Calculated properties

compound, symmetry, system, functional, remark, result
second transition state in the aqueous cleavage of the Hf-N bond of Hf(OH)3-NHHf(OH)3 (a cluster model of the oxidised surface of a nitride of Hf) by F⁻, -, "3 further explicit waters, etchant at 1 mol/L, a path on which the metal first binds the new group; at this point: Hf-N breaks", B3LYP-D4/C-PCM, -, absolute value of the imaginary frequency 67 cm⁻¹
"surface reaction cyclo[C(CH3)(SiI2)CHCHCHCH]* → (MeCp)* + SiI2* over Si-terminated ZrSi2(021), axis setting c < a < b", -, -, harmonic transition-state theory on RPBE//rev-vdW-DF2, -, "log10 of the rate constant of the forward reaction in s⁻¹ at 200 °C 13.0; log10 of the rate constant of the forward reaction in s⁻¹ at 300 °C 13.1; log10 of the rate constant of the forward reaction in s⁻¹ at 400 °C 13.1; log10(k_rev/s⁻¹) at 300 °C, per site at unit coverages 1.1"
bond-breaking step that turns adsorbed CH3CH2NH2 into adsorbed CH2CH2NH2 plus hydrogen adatom on Co/Si-terminated CoSi2(110), -, -, optB88-vdW//rev-vdW-DF2, not checked against measurements, ΔE of reaction with adsorbates at infinite separation 0.03 eV
wurtzite Al0.75Sc0.25N with C on 2.08% of the anion sites and O on 2.08% of the anion sites, -, "stress-free, one quasi-random Al36Sc12CN46O cell, uniform polarization reversal through the layered hexagonal structure", r2SCAN+rVV10, -, volume per cation site at the transition state 21.38 Å³; transition-state c/a ratio 1.286; calculated bandgap (at the transition state) 1.97 eV
amorphous Al2O3 (bare surface), -, "etch step COF2(g) → COF (on 1 Al and 1 O) + F (on 1 Al), with the surface's O-Al parted (COF2 breaking its C-F bond), simulation box with 1.11 nm² in-plane area", RPBE//r2SCAN+rVV10, not checked against measurements; one patch of a glass that a learned potential made, reaction energy ΔE_r (product relative to isolated reactants) -1.00 eV
"hydroxylated α-cristobalite SiO2(101) (single silanols, 4.9 OH/nm²)", -, "band of the O-C stretch of CH3 bonded to O (the higher in wavenumber of 2 such; 2 modes per cell) at the reacting site after the step Hf-O-H* + Ti(OMe)4 → Hf-O-Ti(OMe)3* + MeOH (earlier: HfCl4 binds at O-H and loses Cl as HCl, then H2O replaces the grafted group's Cl with OH, releasing HCl (three times)), computational cell 1.6 nm² in area", PBEsol, the product may have lower forms, mean bond distance of the stretching bonds 1.400 Å
glassy GeO2, -, "reaction Ge-O + NH3 → Ge-NH2 + H-O of one molecule with one Ge-O bond, at one 1.76 Å bond picked as typical, with the attacked Ge bonded to O at 1.76, O at 1.76, O at 1.76 and O at 1.77 Å, and the leaving O to 2 Ge at an angle of 126° to the bond, before the molecule comes", r2SCAN+rVV10, a learned potential made the glass, QTAIM charge of the attacked Ge center 2.48 e; leaving O Bader charge -1.26 e
a single Al adatom on Al(111) under 1.5% of biaxial compression, -, -, transition-state theory on r2SCAN+rVV10, "not checked against measurements; only a scale, as the barrier is under 3 kT", adatom hop rate per path along the easy diffusion direction at 25 °C 8.1e+11 s⁻¹; adatom hop rate per path along the easy diffusion direction at 100 °C 1.1e+12 s⁻¹; adatom hop rate per path along the easy diffusion direction at 250 °C 1.5e+12 s⁻¹; adatom hop rate per path along the easy diffusion direction at 400 °C 1.8e+12 s⁻¹
rock-salt PbSe, Fm-3m, "C on Se's site, with the pure elements as reservoirs", HSE06, not checked against measurements, midgap formation energy 5.64 eV; preferred defect charge q with the electron chemical potential at mid-gap -2 e; formation energy in the -2 charge state with the Fermi level at the valence band maximum 6.36 eV
hydroxyl-terminated wurtzite ZnO(0001) with bridging OH at a surface density of 5.6 nm⁻², -, "O atom (bonded to H and O, and to Zn of the surface; donating an H bond to O; one of 2 alike) of intact adsorbed H2O2, areal coverage of 0.92 per square nanometer", PBEsol ΔSCF on r2SCAN+rVV10 geometries, "the slab has an unscreened polarization field; the slab's own field lowers the top's lines by roughly 0.2 eV against the substrate's; at best metastable, as a reacted form is lower; a bond of the surface opens; less sure, as electrons probably drifted into a level that the hole pulls down", "O 1s core-level binding energy (CLBE, from the surface's pre-adsorption vacuum level, aligned to one measured peak) 535.87 eV; ΔBE(O 1s) vs. the substrate peak 2.34 eV"
Ti_2 supported on non-terminated Ge(100) with a p(2×2) buckled-dimer structure, -, "minimum-energy geometry found, adsorbate–surface reaction allowed", HSE06+D3(BJ)//r2SCAN+rVV10, "the same calculation in r2SCAN+rVV10 missed its lab check; it reacts with the surface, and a lower structure may well be missing", "average binding energy per atom of the supported cluster, free-atom reference (positive = bound) 4.40 eV"
free-standing SnO monolayer with Al at the Sn site, -, -, r2SCAN+rVV10 + SOC, the same atoms are lower as another defect; such values missed their lab check, "acceptor ionization energy (0/-) 2.62 eV; (0/-) acceptor level below the conduction band 0.78 eV; Fermi-level position of the 0/-1 charge-state transition, with the vacuum level as zero -3.24 eV"